| Crystal | Symmetry | Case | Theory | Remark | Result |
|---|---|---|---|---|---|
| zinc blende GaN with Cr on 4.17% of the cation sites | - | stress-free, one quasi-random Ga46Cr2N48 cell | HSE06 on r2SCAN+rVV10 geometries | not checked against measurements | energy relative to the wurtzite phase 20.1 meV per formula unit |
| Ti-substituted R3m InGaZnO4 (In-site fraction 4%, dopant density 4.9×10²⁰ cm⁻³) | - | crystal with Ga and Zn in separate layers, periodic array of neutral dopants, at the undoped r2SCAN lattice, no spin-orbit coupling | DFT-r2SCAN | the same calculation in HSE06 missed its lab check | calculated Δ(EC − EV) of the pristine host with the same density n of jellium-compensated electrons -0.001 eV; optical gap widening in a charged cell of the undoped host with as many extra electrons and a uniform positive background 0.795 eV; electron effective mass from the plasma frequency (undoped host in jellium, same n) 0.354 mₑ; unscreened free-carrier plasma energy of the undoped crystal with as many electrons and a uniform neutralising background 1.38 eV |
| the reaction SiF3N(CH3)2* → SiF2N(CH3)2* + F* on Si/Ti-terminated C54-TiSi2(131) (axes a < b < c) | - | - | harmonic transition-state theory on rev-vdW-DF2 | this method missed its lab check on barriers; DFT didn't follow the whole path | log10(kf/s⁻¹) at 200 °C 10.0; log10(kf/s⁻¹) at 300 °C 10.4; log10(kf/s⁻¹) at 400 °C 10.7; log10 of the reverse rate coefficient in s⁻¹ per surface site at 300 °C, for unit coverages of the reacting species -2.9; log10 of the reaction probability per incident gas molecule at 300 °C 0.0 |
| OH-terminated α-cristobalite SiO2(101), 4.9 single SiOH/nm² | - | reaction O-Si(OEt)3* → O-SiH(OEt)2* + MeCH=O (β-hydride elimination; following O-H* + Si(OEt)4 → O-Si(OEt)3* + EtOH; the grafted Si is bonded to one O of the surface), 1.63 nm² cell | transition-state theory on r2SCAN+rVV10 | not checked against measurements | log k (base 10, s⁻¹), 100 °C -28.4; log k (base 10, s⁻¹), 200 °C -19.7; log k (base 10, s⁻¹), 300 °C -14.0; log k (base 10, s⁻¹), 400 °C -9.9 |
| hydroxylated α-Al2O3(0001), with 15.3 bridging OH per nm² | - | C atom (in C9H24N3Zr; bonded to 3 H and C; one of 3 alike) of the adsorbed product of the step O-H* + Zr(NEtMe)4 → O-Zr(NEtMe)3* + HNEtMe, coverage 0.73 per nm² | PBEsol ΔSCF on r2SCAN+rVV10 geometries | its lab check passed, but had no case like this; the product may have lower forms | EB(C 1s) (adsorbate-free surface E_vac = 0, calibrated to one experimental line) 288.75 eV |
| amorphous InGaZnO_x (In/Ga/Zn molar ratio 5/1/3) | - | O atom (bonded to 4 In; 2.78 Å from the defect) (the higher in coupling of 2 such) at an O vacancy (charge 0; the missing O was bonded to 4 In; nearest metals In at 1.8 Å, In at 1.9 Å, In at 1.9 Å, In at 3.6 Å and In at 3.7 Å) | HSE06 on r2SCAN geometries | such values missed their lab check; a learned potential made the glass | NQCC C_Q for ¹⁷O 2.49 MHz |
| H_i near the HfO2/InAs(001) interface with In termination | - | 2.1 Å into the InAs from interface 1, the upper cation-terminated (001) face of InAs against HfO2, bonded to 1 As at charge +1, bonded to 1 In at charge -1 | DFT-r2SCAN | one site in one model; the same calculation in HSE06 missed its lab check | effective U for charge state 0 -0.22 eV |
| aluminum nitride (AlN) | - | Al-site Ge next to Al-site Zn, charge +1, spin 1/2, about C1 symmetry, nucleus: Al with 4 N at 1.87 to 1.90 Å, 1.9 Å from the atom with the most spin, the lower in isotropic coupling's size of 2 such | r2SCAN on HSE06 geometries | the isotropic part lacks core polarization | ²⁷Al isotropic hyperfine coupling constant -21.0 MHz; ²⁷Al anisotropic hyperfine constant b (A∥ = a + 2b) 0.63 MHz |
| In2O3 | Ia-3 | bixbyite-type structure, in shear on (011) along [11-1], other stresses relaxed | DFT-r2SCAN | - | relative volume change at 21% shear strain -0.5 %; relative volume change at 24.5% shear strain -0.3 %; relative volume change at 28% shear strain 0.6 % |
| diffusion of the interstitial F along the Σ3 (112)[1-10] symmetric tilt grain boundary in L12 Al3Sc | - | - | RPBE | not checked against measurements | diffusion barrier along [1-10] 0.57 eV; diffusion barrier along [11-1] 1.12 eV; excess migration barrier over bulk for the easiest direction 0.08 eV; migration barrier in the easiest direction minus the bulk's, plus the segregation energy -0.92 eV |
| HZO (HfZrO4) | Pc | O-site F next to Zr-site La, polar orthorhombic phase, Hf and Zr in alternate (001) planes, charge -1, spin 1/2, on the O site with 1 Hf and 2 Zr at a mean 2.11 Å, about C1 symmetry, nucleus: Zr with 6 O at 2.11 to 2.42 Å and 1 F at 2.17 Å, with the most spin | DD-PBE0 on HSE06 geometries | hardly checked against measurements for such a metal; this charge is never the stable one; much of the isotropic part may be the PAW potential's error; the isotropic part is numerically unsure by about 3 MHz; the orbital term is left out, and may be large; the isotropic part lacks core polarization | isotropic ⁹¹Zr HFCC 86.3 MHz |
| ZrSiO4 | I41/amd | vacancy of O next to a vacancy of O, charge +1, spin 1/2, about C2v symmetry, nucleus: O with 1 Si at 1.63 Å and 2 Zr at 2.05 to 2.29 Å, 5.52 Å from the atom with the most spin, mean of 2 alike | DFT-HSE06 | - | PAW-sphere p spin population of the atom 0.002 electrons |
| gas-phase ligand exchange between RuCl4 and SiH2Cl2 to form RuHCl3 and SiHCl3 | - | - | r2SCAN-D4//ωB97X-D3(BJ) | not checked against measurements; a ground state's spin is unsure | ΔH‡ (298 K, singlet path, vs. separated reactants) 58.6 kJ/mol |
| monoclinic gallium oxide | - | O-site P, on the O site with 4 Ga neighbours at a mean 2.01 Å, and after taking an electron on the O site with 3 Ga neighbours at a mean 1.87 Å, net spin 0 μB at charge +7 and 1 μB at charge +6 | DFT-r2SCAN | it has rearranged away from the named sites; the same atoms are lower as another defect; one charge is never the lowest (negative U); an unsure charge correction; one vibration describes it poorly; such values missed their lab check | mean number of phonons emitted (Huang–Rhys factor) on relaxing in charge state +7 from the charge +6 geometry 64; effective vibrational quantum ħΩ at charge +7 along the generalized coordinate Q between charge states +7 and +6 31 meV; effective vibrational quantum ħΩ at charge +6 along the generalized coordinate Q between charge states +7 and +6 28 meV |
| wurtzite BeO | P63mc | Se on O's site | r2SCAN with HSE06 band edges | such peaks were too low in GaN | peak emission energy Eem for electron capture at charge +1 (if radiative) 5.71 eV |
| the gas-phase oxidative addition WCp2 + CH4 → WH(CH3)Cp2 | - | - | ωB97M-V//ωB97X-D3(BJ) | this method missed its lab check on transition metals' reaction enthalpies; strong spin-orbit coupling is left out | reaction free energy ΔG at 100 °C and 1 bar -14.0 kJ/mol; reaction free energy ΔG at 200 °C and 1 bar 1.3 kJ/mol; reaction free energy ΔG at 300 °C and 1 bar 16.3 kJ/mol; reaction free energy ΔG at 400 °C and 1 bar 31.0 kJ/mol |